First-principles data

Task: estimate the ωB97X-D3(BJ) result for gaseous MoO2Cl2(SMe2) (name: dichloro(dimethyl sulfide)dioxomolybdenum).
Answer: net Hirshfeld charge on the Mo atom 0.80 e, Hirshfeld charge on each O atom -0.32 e, minimum Hirshfeld atomic charge q(Cl) -0.24 e, most positive Hirshfeld charge on a single Cl atom -0.21 e and Hirshfeld charge on the dimethyl sulfide ligand 0.30 e

Q: What does ωB97X-D3(BJ) give for gaseous Mo(MeCp)(CO)2 (name: dicarbonyl(methylcyclopentadienyl)molybdenum)?
A: The net Hirshfeld charge on the Mo atom is 0.38 e, the sum of Hirshfeld atomic charges over the MeCp ligand is -0.05 e, the Hirshfeld charge q(CO) of each carbonyl ligand is -0.16 e, the Hirshfeld ρs(Mo) is 0.72, the integrated Hirshfeld spin density on the methylcyclopentadienyl ligand is 0.09 and the spin population per CO ligand (Hirshfeld) is 0.09.

Task: estimate the ωB97X-D3(BJ) result for gaseous MoCl4(NH2)⁺ (singlet, cation of: amidotetrachloromolybdenum).
Answer: net Hirshfeld charge on the Mo atom 0.83 e, minimum Hirshfeld atomic charge q(Cl) 0.01 e, most positive Hirshfeld charge on a single Cl atom 0.04 e and stockholder (Hirshfeld) charge on the amido ligand 0.08 e

Task: estimate the ωB97X-D3(BJ) result for gaseous MoF2(NH2)⁺ (triplet, cation of: amidodifluoromolybdenum).
Answer: net Hirshfeld charge on the Mo atom 1.12 e, Hirshfeld charge on each F atom -0.16 e, stockholder (Hirshfeld) charge on the amido ligand 0.19 e, Hirshfeld ρs(Mo) 1.89, Hirshfeld spin on each F 0.09 and Hirshfeld spin population of the amido group -0.07

Task: estimate the ωB97X-D3(BJ) result for gaseous Mo(C6H6)(CO)3 (name: (benzene)tricarbonylmolybdenum).
Answer: net Hirshfeld charge on the Mo atom 0.24 e, Hirshfeld charge on the benzene ligand 0.14 e and Hirshfeld charge q(CO) of each carbonyl ligand -0.13 e

Q: What does ωB97X-D3(BJ) give for gaseous MoH3 (name: molybdenum trihydride)?
A: The net Hirshfeld charge on the Mo atom is 0.46 e, the Hirshfeld charge on each H atom is -0.15 e, the Hirshfeld ρs(Mo) is 2.96 and the Hirshfeld spin on each H is 0.01.

Q: What does ωB97X-D3(BJ) give for gaseous MoCl4(OMe)⁺ (singlet, cation of: tetrachloro(methoxo)molybdenum)?
A: The net Hirshfeld charge on the Mo atom is 0.85 e, the minimum Hirshfeld atomic charge q(Cl) is -0.02 e, the most positive Hirshfeld charge on a single Cl atom is 0.03 e and the q_Hirshfeld(OMe) is 0.14 e.

Q: What does ωB97X-D3(BJ) give for gaseous MoCl5(NH2)⁺ (doublet, rearranged, cation of: amidopentachloromolybdenum)?
A: The net Hirshfeld charge on the Mo atom is 0.73 e, the minimum Hirshfeld atomic charge q(Cl) is -0.04 e, the most positive Hirshfeld charge on a single Cl atom is 0.13 e, the Hirshfeld ρs(Mo) is 0.84, the minimum Cl atomic spin population (Hirshfeld) is 0.00 and the max. Hirshfeld spin on any one Cl atom is 0.08.

Q: What does ωB97X-D3(BJ) give for gaseous Mo(CO)4(PH3) (name: tetracarbonyl(phosphine)molybdenum)?
A: The net Hirshfeld charge on the Mo atom is 0.22 e, the minimum Hirshfeld fragment charge of one carbonyl ligand is -0.16 e, the most positive Hirshfeld charge on a single CO ligand is -0.07 e and the total Hirshfeld charge q of the PH3 moiety is 0.15 e.

Task: estimate the ωB97X-D3(BJ) result for gaseous MoSCl4 (name: tetrachlorosulfidomolybdenum).
Answer: net Hirshfeld charge on the Mo atom 0.65 e, net Hirshfeld charge on the S atom -0.01 e and Hirshfeld charge on each Cl atom -0.16 e

Q: What does ωB97X-D3(BJ) give for gaseous MoCl3⁺ (triplet, cation of: molybdenum trichloride)?
A: The net Hirshfeld charge on the Mo atom is 0.84 e, the minimum Hirshfeld atomic charge q(Cl) is 0.02 e, the most positive Hirshfeld charge on a single Cl atom is 0.07 e, the Hirshfeld ρs(Mo) is 1.80, the minimum Cl atomic spin population (Hirshfeld) is 0.03 and the max. Hirshfeld spin on any one Cl atom is 0.16.

Task: estimate the ωB97X-D3(BJ) result for gaseous Mo(EtCp)(CO)(NO)⁺ (doublet, cation of: carbonyl(ethylcyclopentadienyl)(nitrosyl)molybdenum).
Answer: net Hirshfeld charge on the Mo atom 0.53 e, EtCp ligand charge (Hirshfeld) 0.43 e, Hirshfeld (stockholder) charge of bound CO 0.11 e, Hirshfeld charge on the nitrosyl ligand -0.07 e, Hirshfeld ρs(Mo) 1.00 and Hirshfeld spin population on the ethylcyclopentadienyl ligand 0.14